Computed values

| formula | symmetry | case | method | remark | ¹⁷O principal hyperfine coupling constant (smallest in magnitude) [MHz] | intermediate-magnitude principal value of the ¹⁷O hyperfine tensor [MHz] | ¹⁷O HFC principal value Aii (greatest in magnitude) [MHz] | core contribution to the ¹⁷O Fermi contact term [MHz] |
|---|---|---|---|---|---|---|---|---|
| monoclinic HfO2 | P21/c | Ca on Hf's site next to interstitial H, charge 0, spin 1/2, about C1 symmetry, nucleus: O with 1 H at 1.78 Å, 2 Hf at 2.02 to 2.07 Å and 1 Ca at 2.24 Å, 2.76 Å from the atom with the most spin | HSE | this charge is never the stable one | -0.60 | -0.73 | -10.8 | 2.60 |